DFT results

[r²SCAN] MnSi [No. 14]: ΔE_f = -0.24 eV/atom [experimental value: MnSi (P213): formation enthalpy = -58.8 kJ/mol (298 K)]
[HSE06] Cs4MnFe3O8 [P21212]: ΔE_f = -1.71 eV/atom
[r2SCAN+rVV10] Hf2CO2 [No. 12]: ΔE_f = -2.54 eV/atom
[r²SCAN] CuZrO3 [No. 4]: ΔE_f = -2.49 eV/atom
[r²SCAN] Cu8Bi [No. 51]: ΔE_f = 0.03 eV/atom
[r²SCAN] MgB2O4 [No. 14]: ΔE_f = -2.72 eV/atom
[r²SCAN] Be4In3AlB4S16 [No. 81]: ΔE_f = -0.78 eV/atom
[r²SCAN] ordered Zr0.5Ti0.5Mn [No. 225]: ΔE_f = -0.02 eV/atom
[r2SCAN+rVV10] Sc3InSe4 [No. 6]: ΔE_f = -1.71 eV/atom
[r²SCAN] ZnTi4N3 [No. 194]: ΔE_f = -1.55 eV/atom
[r²SCAN] Ti2MoFe6 [No. 141]: ΔE_f = -0.07 eV/atom
[r²SCAN] MgGa2C2 [No. 164]: ΔE_f = 0.10 eV/atom